Simulation summary

| formula | system | method | remark | splitting between the two highest valence bands at K [meV] | change in average atomic-site electrostatic potential from the bottom layer to the top layer [mV] |
|---|---|---|---|---|---|
| 3R-stacked bilayer WS2 (AbA BcB) | compressive normal stress of 1 GPa across the layers, letters run bottom to top, capital letters denote anions | HSE06 on r2SCAN+rVV10 geometries | not checked against measurements | 71 | -61.7 |